Calculated properties

Crystal, Symmetry, System, Functional, Remark, Result
Ag8In3, "C2/m, #12", "(110) surface, 3.7 Å thick layer", HISS, -, theoretical energy gap 0.00 eV
Hf3Cu2Zn3, P-62m, "neutral Xe interstitial, 24-atom cell", HSE06, -, density of electronic states g(E) within roughly 0.4 eV on either side of the Fermi level 0.438 states/eV per atom
Sr2ZnSb2, "Cmc21, #36", -, r2SCAN, -, average volume per atom 32.4 Å3/atom
Zr12C6As2PSe3, "P-62m, #189", -, SevenNet-0 (machine-learned potential), -, bulk modulus K 148 GPa
CsVCl6, "C2/m, #12", "(010) surface, 6.9 Å thick layer", HSE06, -, surface energy 0.02 J/m²
Ag4CuIn, P3m1, "(11-20) surface, 5.9 Å film", HSE06, -, theoretical energy gap 0.00 eV
CaMgCu, P-62m, "(10-10) surface, 13.0 Å film", r2SCAN, doubtful, density of electronic states g(E) within roughly 0.2 eV on either side of the Fermi level 0.610 states/eV per atom
YAgAl2, "C2/m, #12", -, HSE06, -, density of electronic states g(E) within roughly 0.4 eV on either side of the Fermi level 0.426 states/eV per atom